Simulation summary

Compound	Space group	Case	Functional	Remark	Result
wurtzite ZnO	P63mc	Rh on Zn's site, net spin 1 μB at charge +2 and 2 μB at charge +1	r2SCAN + one-dimensional multiphonon theory with HSE06 coupling	from an extrapolated curve; other routes probably dominate; such values missed their lab check badly, and real capture can be far faster	direct non-radiative multiphonon capture cross-section for electrons at 300 K, defect initially in charge state +2 1.7e-14 cm²
a-HfO2, surface OH number density = 6.7 per nm²	-	etch step *Hf + *OH + HF(g) → *Hf-F + H2O(g) (HF turning OH into H2O), surface unit cell of 1.19 nm²	RPBE//r2SCAN+rVV10	not checked against measurements; one patch of a glass that a learned potential made; other bonds change too	activation barrier from an intermediate 0.18 eV; saddle-point energy relative to the separated reactants -0.26 eV; reverse activation energy from the adsorbed products 0.71 eV
the reaction AlH3I* → AlH2I* + H* on Cu(111)	-	-	RPBE//rev-vdW-DF2	a bond is so stretched that an adsorbate may be little more than its pieces; the path may not begin at the reactant's pose; the saddle is mainly another motion than the bond's breaking	forward activation barrier from the adsorbed reactant 0.03 eV
non-crystalline SiO2 with 4.1 surface OH groups per square nanometer	-	reaction O-H* + HfCl4 → O-HfCl3* + HCl at a full inhibitor layer of 1,2,4-triazole (bound by triazole + OH* → C2H2N3* + H2O; 3.4 per nm²), 10 Pa gas pressure, 1.45 nm² cell	transition-state theory on HSE06-D3(BJ)//r2SCAN+rVV10	not checked against measurements; one patch of a glass that a learned potential made; the slab has a lower form; with estimated vibrations	base-10 logarithm of the per-site net rate in s⁻¹ at 150 °C, assuming no competing reactions -17.2; base-10 logarithm of the per-site net rate in s⁻¹ at 250 °C, assuming no competing reactions -11.4; base-10 logarithm of the per-site net rate in s⁻¹ at 350 °C, assuming no competing reactions -8.8
wurtzite Al0.67Sc0.33N alloyed with La at 8.33% of the cation sites	-	(0001)-oriented film at 0% epitaxial strain, biaxial, one Al28Sc16La4N48 special quasirandom structure, uniform switching through the hexagonal layered (h-BN-type) phase	LDA	not checked against measurements	energy barrier for polarization reversal 267.4 meV per formula unit; energy of the switched state relative to the initial state, with the dopant sites unchanged 12.2 meV per formula unit; ferroelectric polarization Ps along c, half of the total reversal 2P_s 103.3 μC/cm²
gas-phase reaction Ir(Me-amd)(chd) → Ir(Me-amd) + chd	-	Me-amd: N,N'-dimethylacetamidinato, chd: 1,3-cyclohexadiene	a collision-limit estimate on ωB97M-V//PBE0-D3(BJ)	not checked against measurements	upper limit of log10 k∞ (k∞ in s⁻¹) at 200 °C -23.6; upper limit of log10 k∞ (k∞ in s⁻¹) at 300 °C -15.9; upper limit of log10 k∞ (k∞ in s⁻¹) at 400 °C -10.4
clean Mo(110) surface	-	tricarbonyl(cycloheptatriene)molybdenum adsorbed on a full inhibitor layer of ethanol (bound by EtOH → C2H5O* + ½ H2; 5.9 per nm²), 1.54 nm² surface unit cell	r2SCAN+rVV10	it binds more strongly between the inhibitors	d_min(C_molecule–H_inhibitor) 2.63 Å; elevation of the precursor's Mo above the highest non-hydrogen atom of the undisturbed layer 3.4 Å; net Bader charge of the adsorbed molecule -0.22 e
non-crystalline Al2O3 with 7.2 surface OH groups per square nanometer	-	reaction [C3H7O]* + MoCl5 → Cl* + [C3H7O]MoCl4 at a full inhibitor layer of isopropanol (bound by iPrOH + OH* → C3H7O* + H2O; 3.6 per nm²), less one molecule per cell,, 1.11 nm² surface unit cell	optB88-vdW//r2SCAN+rVV10	not checked against measurements; an unconfirmed saddle; one patch of a glass that a learned potential made; the slab has a lower form	ΔE‡ relative to the separated reactants -0.95 eV; Ea from the adsorbed state 0.16 eV
amorphous Ga2O3 (a-Ga2O3)	-	Ga atom (bonded to 6 O at 1.90 to 2.10 Å), pristine, quenched model 3	HSE06 on r2SCAN geometries	such values missed their lab check; a learned potential made the glass	⁷¹Ga NMR quadrupolar coupling parameter C_Q -14.4 MHz
hydrogen interstitial defect in a-In-Ga-O, In/Ga = 1/2	-	N = 180 atoms, sample 3, EF − E_CBM = 0, with respect to ½H2	DD-PBE0	a learned potential made the glass; the activation energy is too high, to judge by measurements	formation plus migration energy for long-range diffusion, from the lowest-energy site, charge state +1 0.85 eV
gaseous Rh(NH2)⁻	-	doublet, anion of: amidorhodium	PBE0-D3(BJ)//ωB97X-D3(BJ)	-	relative electronic energy of the quartet state (doublet = 0) 0.18 eV
the reaction SiCl2N(CH3)2* → SiClN(CH3)2* + Cl* on Si-terminated tetragonal MoSi2(112)	-	-	r2SCAN+rVV10//rev-vdW-DF2	not checked against measurements	reaction energy for separately adsorbed reactants and products -0.10 eV
reaction CH3C(CH)NC* + O* → CH3C(C)NC* + OH* on the Ni(111) surface	-	-	RPBE//rev-vdW-DF2	not checked against measurements	reaction energy for separately adsorbed reactants and products -0.04 eV
InGaZnO4 (R3m) with Ta on 11.1% of the In sites (1.4×10²¹ cm⁻³)	-	crystal with Ga and Zn in separate layers, periodic array of neutral dopants, at the undoped r2SCAN lattice, no spin-orbit coupling	HSE06 on r2SCAN geometries	this method missed its lab check; the mass is rough, as the band is strongly mixed	electron Drude effective mass 0.899 m_0; plasma energy Ep without background dielectric screening 2.04 eV
aluminum	Fm-3m, cubic	cleavage fracture on a (111) plane decorated with Si_Al substitutional defects, 3.63 Si atoms/nm² (1 per 4 primitive surface cells), charge-neutral supercell, cleaved between atomic layers 2.30 Å apart	r2SCAN+rVV10 on r2SCAN geometries	not checked against measurements	relaxed work of separation W_sep (both surfaces combined) 2.12 J/m^2
reaction ZrCl3(g) + e⁻ → ZrCl2⁻(g) + Cl(g)	-	-	PBE0-D3(BJ)//ωB97X-D3(BJ)	not checked against measurements	Eth (thermochemical, 0 K) 3.95 eV
methanol adsorbed on clean RuAl(110)	-	molecular adsorption, coverage 1.00 nm⁻²	vdW-DF2	-	shortest O(adsorbate)-Ru(surface) bond length 2.42 Å
single hydrogen atom at an oxygen vacancy site in amorphous In-Ga-Zn oxide, cation ratio In:Ga:Zn = 4:1:1	-	mean of the values at the individual sites	HISS	a learned potential made the glass; not checked against measurements; leaves out sites that trap nothing, so probably too deep for the whole film; some of its traps are shallow in r2SCAN, and may ionise in a larger cell	charge-state transition level (+/-) under the CBM -0.67 eV; (+1/-1) charge transition level below the conduction band minimum, after any downhill hop in each charge state -0.69 eV
hydrogen interstitial defect in a-In-Zn-O, In/Zn = 1/5	-	mean of the values at the individual sites	HSE06 (relaxed in HSE06) + transition-state theory with r2SCAN prefactors	a learned potential made the glass; not checked against measurements; only 9 of 24 sites gave a value; a larger cell would probably lower r2SCAN's barrier at most sites	log10 hopping rate [s⁻¹], metal-bound H to OH, lowest-Ea hop, charge state -1, 100 °C -0.8; log10 hopping rate [s⁻¹], metal-bound H to OH, lowest-Ea hop, charge state -1, 250 °C 3.1; log10 hopping rate [s⁻¹], metal-bound H to OH, lowest-Ea hop, charge state -1, 400 °C 5.4
non-crystalline Ta2O5 with 4.7 surface OH groups per square nanometer	-	reaction OH* + BuSH → SBu* + H2O (BuSH = butanethiol), 1.27 nm² surface unit cell	r2SCAN+rVV10	this method missed its lab check on barriers; a lower path may exist; one patch of a glass that a learned potential made; the slab has a lower form	Ea from the adsorbed state 1.09 eV; ΔE‡ relative to the separated reactants -0.17 eV
amorphous InGaZnO4 (a-InGaZnO4)	-	Ga atom (bonded to 4 O; 3.99 Å from the defect) (the higher in shift of 2 such) at an O vacancy (charge 0; the missing O was bonded to 1 In, 1 Ga and 2 Zn; nearest metals Ga at 1.8 Å, In at 2.3 Å, Zn at 2.5 Å, Zn at 2.5 Å and Zn at 3.2 Å)	r2SCAN	not checked against measurements; a learned potential made the glass; with the core hole its sign may differ	initial-state contribution to the Ga 1s binding energy shift from the average over Ga atoms in the defect-free film 0.09 eV; change in the atom's initial-state Ga 1s binding energy on introducing the defect -0.12 eV
polar orthorhombic (Pca21) ZrO2	-	(101) film at 0% biaxial strain, single domain, axis 1 the long one and 3 along the polarization as counted from fluorite	r2SCAN+rVV10	not checked against measurements	elastic stiffness coefficient c11 (Voigt notation) 379 GPa; elastic stiffness coefficient c22 (Voigt notation) 389 GPa; elastic stiffness coefficient c33 (Voigt notation) 375 GPa; elastic stiffness coefficient c23 (Voigt notation) 126 GPa; elastic stiffness coefficient c13 (Voigt notation) 111 GPa; elastic stiffness coefficient c12 (Voigt notation) 148 GPa
monolayer MoS2, after adsorbing 8.6 Cl per nm²	-	removal of one surface atom as MoCl5(g), 1.40 nm² cell	rev-vdW-DF2//r2SCAN+rVV10	not checked against measurements; a rebuilt layer, which a real surface needn't reach; an upper bound	minimum removal energy over the sites sampled, any ligands coming from the surface 1.34 eV
C3H5N2⁺ in aqueous solution	-	singlet, protonated at ring N ×2; ligand, in any protonation state: pyrazole	ωB97M-V/SMD//B3LYP-D4 with no outer waters	-	intrinsic atomic orbital (IAO) charge of the most negative donor atom -0.17 e; most positive IAO partial charge among the hydrogen atoms 0.403 e